Simulation summary

| crystal | space group | method | result | observed |
|---|---|---|---|---|
| europium thorium telluride EuThTe6 | No. 38 | r2SCAN+rVV10 | E_form -1.1 eV atom⁻¹ | - |
| Ca2Pb (dicalcium plumbide) | No. 62 | r²SCAN | energy above the convex hull 0.0 meV/atom; cohesive energy Ec 3.05 eV atom⁻¹; mass per unit volume 4.88 g/cm^3; SOC-corrected formation energy -0.733 eV atom⁻¹ | formation enthalpy -51.5 kcal/mol (298 K) |
| brownmillerite Ca2MnGaO5 | No. 46 | r2SCAN+U | plasma energy 1.51 eV; Fermi-surface rms average of vF 4.18 ×10⁵ m/s; figure of merit ρ0λ 98.0 ×10⁻¹⁶ Ω m²; min. plasma freq. 1.36 eV; maximum plasma frequency 1.68 eV; ρλ along the most favorable axis 89.4 ×10⁻¹⁶ Ω m² | - |
| Ca3Ag2Al4 intermetallic | No. 12 | r²SCAN | real part ε1 of the complex permittivity for 633 nm light -14; Im(ε) at 633 nm 21 | - |
| Ni4PdPt intermetallic | No. 47 | r²SCAN | elastic stiffness C44 106 GPa; elastic stiffness C55 67.6 GPa; elastic stiffness C66 124 GPa | - |
| Ru5Ir intermetallic | No. 189 | r²SCAN | unscreened Drude ħω_p 7.71 eV; smallest principal Drude plasma energy ħω_p 7.31 eV; lowest plasmon energy ħω_pl 10.26 eV; solar absorptivity of the opaque material 28 %; daylight transmittance of a 10 nm film 5 %; hyperbolic bandwidth 0.00 eV | - |
| NaIrAs | P4/nmm | r²SCAN | unscreened Drude ħω_p 3.59 eV; smallest principal Drude plasma energy ħω_p 2.85 eV; lowest plasmon energy ħω_pl 17.49 eV; solar absorptivity of the opaque material 61 %; daylight transmittance of a 10 nm film 39 %; hyperbolic bandwidth 0.00 eV | - |
| calcium beryllium boride CaBeB14 | No. 74 | r²SCAN | mean net atomic charge of Ca from Bader analysis 1.44 e; mean net atomic charge of Be from Bader analysis 1.71 e; mean net atomic charge of B from Bader analysis -0.23 e | - |
| LaCuSn intermetallic | No. 216 | r²SCAN | E_form -0.7 eV atom⁻¹ | - |
| CaV2Ru3 | P4/mmm | r²SCAN | mean Ca Bader volume 12.8 Å³; mean V Bader volume 9.3 Å³; mean Ru Bader volume 20.4 Å³ | - |
| MgNiIr4Ga2 intermetallic | No. 123 | r²SCAN | N_3d(EF) of Ni in states/(eV·Ni atom) 0.74; N_5d(EF) of Ir in states/(eV·Ir atom) 0.34; N_4s(EF) of Ga in states/(eV·Ga atom) 0.018; N_4p(EF) of Ga in states/(eV·Ga atom) 0.098 | - |
| TbCd2 intermetallic | No. 191 | r²SCAN | maximum ρλ over the transport axes 16.2 ×10⁻¹⁶ Ω m²; current spin polarization 6 % | - |